crystal  symmetry  theory  result
monoclinic ScB3O6  C2, No. 5  DFT (r2SCAN)  Vzz(Sc) -3.95 ×10²¹ V/m²; η of the EFG at Sc 0.36; size of the Sc NMR quadrupolar coupling CQ 21.0 MHz; highest pure quadrupole resonance frequency of scandium 4.44 MHz
monoclinic Mg3Au4Zn2  C2/m, No. 12  DFT (r2SCAN)  Vzz(Zn) 2.48 ×10²¹ V/m²; η of the EFG at Zn 0.22; size of the Zn NMR quadrupolar coupling CQ 7.31 MHz; highest pure quadrupole resonance frequency of zinc 2.17 MHz
orthorhombic BaRhSi2  Cmcm, No. 63  DFT (r2SCAN)  Vzz(Si) 2.37 ×10²¹ V/m²; η of the EFG at Si 0.49
Ca3Pd2Zn2  Pbcm  DFT (r2SCAN)  Vzz(Pd) 8.66 ×10²¹ V/m²; η of the EFG at Pd 0.98; size of the Pd NMR quadrupolar coupling CQ 138 MHz; highest pure quadrupole resonance frequency of palladium 36.7 MHz
monoclinic Ba4SnAt4  C2/m, No. 12  r2SCAN+rVV10  Vzz(Sn) 3.08 ×10²¹ V/m²; η of the EFG at Sn 0.11
Rb3Be2PaO6  P-3m1  DFT (r2SCAN)  Vzz(O) -2.30 ×10²¹ V/m²; η of the EFG at O 0.37; size of the O NMR quadrupolar coupling CQ 1.42 MHz; highest pure quadrupole resonance frequency of oxygen 0.416 MHz
triclinic Mg4In3Sn2  P-1, No. 2  DFT (r2SCAN)  Vzz(Sn) 9.08 ×10²¹ V/m²; η of the EFG at Sn 0.50
orthorhombic Cr2MoO8  Cmm2, No. 35  r2SCAN+U+rVV10  Vzz(Cr) 11.4 ×10²¹ V/m²; η of the EFG at Cr 0.57; size of the Cr NMR quadrupolar coupling CQ 41.3 MHz; highest pure quadrupole resonance frequency of chromium 21.7 MHz; Vzz(Mo) 17.3 ×10²¹ V/m²; η of the EFG at Mo 0.23
KNa4Ag3F12  Im-3  DFT (r2SCAN)  Vzz(K) 0.00 ×10²¹ V/m²; Vzz(Na) 0.36 ×10²¹ V/m²; η of the EFG at Na 0.00; size of the Na NMR quadrupolar coupling CQ 0.906 MHz; highest pure quadrupole resonance frequency of sodium 0.453 MHz; Vzz(Ag) -9.40 ×10²¹ V/m²
monoclinic C8H7N3O  P2_1/c, No. 14  r2SCAN+rVV10  Vzz(O) 14.3 ×10²¹ V/m²; η of the EFG at O 0.52; size of the O NMR quadrupolar coupling CQ 8.85 MHz; highest pure quadrupole resonance frequency of oxygen 2.53 MHz
monoclinic C10H10O2S2  C2/c, No. 15  r2SCAN+rVV10  Vzz(O) 17.0 ×10²¹ V/m²; η of the EFG at O 0.82; size of the O NMR quadrupolar coupling CQ 10.5 MHz; highest pure quadrupole resonance frequency of oxygen 2.87 MHz; Vzz(S) 16.5 ×10²¹ V/m²; η of the EFG at S 0.56
tetragonal NiRhTeO6  P4_2nm, No. 102  r2SCAN+U  Vzz(Ni) -0.80 ×10²¹ V/m²; η of the EFG at Ni 0.17; size of the Ni NMR quadrupolar coupling CQ 3.13 MHz; highest pure quadrupole resonance frequency of nickel 1.57 MHz; Vzz(Rh) -14.8 ×10²¹ V/m²; η of the EFG at Rh 0.19
rhombohedral Sr2NAt  R-3m, No. 166  r2SCAN+rVV10  Vzz(Sr) 3.76 ×10²¹ V/m²; η of the EFG at Sr 0.00; size of the Sr NMR quadrupolar coupling CQ 27.8 MHz; highest pure quadrupole resonance frequency of strontium 4.63 MHz; Vzz(N) 0.96 ×10²¹ V/m²; η of the EFG at N 0.00
orthorhombic Au3In2Ge  Cmc2_1, No. 36  DFT (r2SCAN)  Vzz(In) -4.39 ×10²¹ V/m²; η of the EFG at In 0.41; size of the In NMR quadrupolar coupling CQ 82.0 MHz; highest pure quadrupole resonance frequency of indium 13.5 MHz; Vzz(Ge) 4.76 ×10²¹ V/m²; η of the EFG at Ge 0.70
monoclinic NbS2Br2  C2/m, No. 12  r2SCAN+rVV10  Vzz(Nb) 6.70 ×10²¹ V/m²; η of the EFG at Nb 0.20; size of the Nb NMR quadrupolar coupling CQ 51.8 MHz; highest pure quadrupole resonance frequency of niobium 8.61 MHz; Vzz(Br) -26.2 ×10²¹ V/m²; η of the EFG at Br 0.78
rhombohedral RaSrBiI  R3m, No. 160  r2SCAN+rVV10  Vzz(Bi) 11.9 ×10²¹ V/m²; η of the EFG at Bi 0.00; size of the Bi NMR quadrupolar coupling CQ 121 MHz; highest pure quadrupole resonance frequency of bismuth 20.2 MHz; Vzz(I) -5.83 ×10²¹ V/m²; η of the EFG at I 0.00